Calculated properties

gaseous TiOBr⁻, triplet, anion of: bromooxotitanium by ωB97X-D3(BJ) => stockholder (Hirshfeld) charge on Ti -0.02 e, stockholder (Hirshfeld) charge on O -0.55 e, stockholder (Hirshfeld) charge on Br -0.43 e, net Hirshfeld spin population at the Ti site 1.99, net Hirshfeld spin population at the O site -0.04, net Hirshfeld spin population at the Br site 0.05
zinc-blende gallium phosphide, silicon hopping between interstitial positions, path: the lowest for long-range travel, charge +2 by DFT-PBEsol (remark: a rival form or path lies close; not checked against measurements) => migration volume ΔV<sub>m</sub> = ∂E<sub>m</sub>/∂P -1.0 Å^3, lowest slope of migration energy vs. tensile biaxial strain in the (001) plane among hop orientations -9 meV/%, highest slope of migration energy vs. tensile biaxial strain in the (001) plane among hop orientations 36 meV/%, (∂E<sub>m</sub>/∂ε)_min over orientations, uniaxial stress along [110], tension positive -83 meV/%, max. dE_m/dε over orientations (uniaxial stress ∥ [110], tensile ε > 0) 74 meV/%
reaction Al(CH3)2ClF* + RuF4* → Ru(CH3)F4* + Al(CH3)ClF* on the Al-terminated RuAl(100) surface by rev-vdW-DF2 (remark: this method missed its lab check; the barrier may be too low, as DFT didn't follow the whole path) => activation energy relative to the separately adsorbed reactants 0.94 eV
amorphous oxide of In and Zn in the atomic ratio 1:1, O atom (bonded to 3 In; 2.66 Å from the defect) at an O vacancy (charge 0; the missing O was bonded to 2 In and 2 Zn; nearest metals Zn at 1.6 Å, In at 2.0 Å, Zn at 2.1 Å, In at 2.3 Å and Zn at 3.4 Å) by LAK on r2SCAN geometries (remark: such values missed their lab check; a learned potential made the glass; it may ionize in a larger cell) => oxygen-17 quadrupolar coupling C_Q 6.28 MHz
a-SiO<sub>2</sub> with a surface OH coverage of 4.1 per nm², tricarbonyl(trimethylenemethane)ruthenium adsorbed on a full inhibitor layer of benzotriazole (bound by benzotriazole + OH* → C6H4N3* + H2O; 2.1 per nm²), less one molecule per cell,, 1.45 nm² supercell by transition-state theory on ωB97M-V//r2SCAN+rVV10 (remark: not checked against measurements; one patch of a glass that a learned potential made; the reference layer relaxed to a lower form; the slab has a lower form; with estimated vibrations) => Arrhenius activation energy of molecular desorption at 250 °C 0.68 eV, base-10 logarithm of the rate constant for desorption of the intact molecule in s⁻¹ at 150 °C 9.4, base-10 logarithm of the rate constant for desorption of the intact molecule in s⁻¹ at 250 °C 11.0, base-10 logarithm of the rate constant for desorption of the intact molecule in s⁻¹ at 350 °C 12.0
the reaction SiH(CH3)3* → Si(CH3)3* + H* on Ru(0001) by rev-vdW-DF2 (remark: not checked against measurements) => ΔE<sub>rxn</sub> (species adsorbed separately) -1.41 eV
fluorinated (001) surface of monoclinic HfO<sub>2</sub> with a bridging F coverage of 7.6 nm⁻², intact adsorbed HfCl4, coverage 0.95 × 10¹⁴ cm⁻² by r2SCAN on r2SCAN+rVV10 geometries (remark: one of several forms of this termination; the surface is metastable, as it has a lower form) => vacuum-level shift upon adsorption (vs. the adsorbate-free surface) 0.62 eV
molybdenum disilicide (space group I4/mmm, #139), Ni in solid solution, rich limits from the elemental reference phases or the onset of spontaneous vacancy formation, neglecting secondary compound phases by optB86b-vdW on r2SCAN geometries (remark: not checked against measurements; may not be converged with the cell's size; this route is in doubt) => activation energy for interstitial diffusion at equilibrium under Mo-rich conditions, referenced to the most stable site 4.28 eV, activation energy for interstitial diffusion at equilibrium under Si-rich conditions, referenced to the most stable site 4.35 eV
bare Mo(110), N atom (in NH2; bonded to 2 H, and to 2 Mo of the surface; one of 2 alike) of the adsorbed product of the step N2H4 → NH2* + NH2* (N2H4 dissociates at its N-N bond), coverage 0.89 per nm² by PBEsol ΔSCF on r2SCAN+rVV10 geometries (remark: not checked against measurements; the product may have lower forms) => E<sub>B</sub>(N 1s) + Φ(adsorbate-free surface) − E<sub>B</sub>(N 1s, N bonded to 2 H and N in N<sub>2</sub>H<sub>4</sub> gas) -3.11 eV
AlAs<sub>4</sub>In<sub>3</sub> (space group P-43m, #215), titanium in an interstitial position (Ti<sub>i</sub>), ordered alloy by DFT-HSE06 (remark: a lower state may be missing; this method missed its lab check on levels) => ZPL energy for electron capture by the +3 charge state 0.60 eV, d<sub>FC</sub> (electron capture, initial charge state +3) 0.14 eV, mean phonon energy E<sub>ph</sub> for capture of an electron by the +3 charge state 26 meV, lower-bound estimate of the Huang–Rhys parameter S for electron trapping in charge state +3 5.4, classical CC-diagram barrier to nonradiative electron trapping by a defect of charge +3 0.38 eV, photoluminescence peak energy for radiative recombination of a conduction-band electron with the defect in charge state +3 0.46 eV
isolated neutral Fe–I atom pair, lowest-energy state found, with respect to the isolated atoms by scalar-relativistic PBE0 (remark: not checked against measurements) => pair interaction energy at an interatomic distance of 2.2 Å -2.244 eV
SiH<sub>4</sub>/Si(100)-(2×1)-H (one H bonded to each dimer atom), non-dissociative adsorption, θ = 0.85 nm⁻² by r2SCAN+rVV10 (remark: not checked against measurements) => energy of adsorption, negative when adsorption is favorable -0.19 eV
dissociation of adsorbed H<sub>2</sub>O<sub>2</sub> into 2 adsorbed OH on Ni(111) by rev-vdW-DF2 (remark: the saddle is mainly another motion than the bond's breaking) => r‡(O–O), breaking bond 1.54 angstrom, absolute value of the transition-state imaginary frequency, frozen slab 105 cm-1, q<sub>ads</sub>(TS), net Bader charge -0.06 e, zero-point energy correction to the forward activation energy -0.02 eV
Si<sub>30</sub>C<sub>10</sub>O<sub>55</sub>H<sub>30</sub> model of organosilicate glass (SiCOH) with a methyl-to-silicon ratio of 1:3, reaction Si-CH3 + H2 → Si-H + CH4 of one molecule with one Si-CH3 bond, single site chosen for a low-energy transition state: bond length 1.83 Å, Si under attack with 3 O and 1 C neighbors, departing C with 3 H and 1 Si neighbors and angles to the bond of 107°, 112° and 113° by PBE0-D3(BJ) on r2SCAN+rVV10 geometries (remark: the glass is a bond-switching model) => calculated E<sub>LUMO</sub> − E<sub>HOMO</sub> at Γ for the starting cell without the molecule 8.00 eV, calculated reactant-state energy gap of the cell at the Gamma point (molecule alongside) 8.08 eV, calculated zone-centre energy gap of the cell at the reaction's saddle point 6.65 eV, calculated band gap E<sub>g</sub> of the simulation cell (Γ point, product) 8.06 eV
a free-standing (100) film of 6 cation layers cut from monoclinic (P21/c) Hf0.5Zr0.5O2, Hf and Zr in alternate planes, with 1 HCl taken up on each face per 27 Å² cell by r2SCAN on r2SCAN+rVV10 geometries (remark: not checked against measurements) => surface energy per unit area (mean of both faces, relative to the crystal and free HCl at 0 K) 0.7 J/m², energy above the monoclinic bulk (space group P21/c), with HCl referenced to the free molecule at 0 K 198.8 meV per cation, E<sub>ads</sub> per HCl on the clean slab (negative if exothermic) -1.951 eV
(101)-twinned MnP-type NiSi with Si replaced by C at the twin boundary, solute coverage of 1.98 nm⁻² by DFT-r2SCAN (remark: a lower structure may exist) => minimum C-Si distance 1.98 angstrom, minimum C-Ni distance 2.04 angstrom, Bader charge on the carbon solute -1.64 e, additional expansion perpendicular to the boundary plane vs. the clean boundary 0.00 angstrom